Computed values

According to r2SCAN + T-matrix, a P(O) center in alpha-Ga2O3 (q = -1) (remark: not checked against measurements; the defect's scattering is probably a little low; a charged defect's resonance can depend on the cell's size) has a lowest-lying phonon scattering resonance frequency, phase-shift derived, sharp or broad of 2.4 THz.
According to r2SCAN + T-matrix, a Sb(Mg) center in MgO (q = -1) (remark: not checked against measurements; the defect's scattering is probably a little low; a charged defect's resonance can depend on the cell's size) has a lowest-lying phonon scattering resonance frequency, phase-shift derived, sharp or broad of 2.1 THz.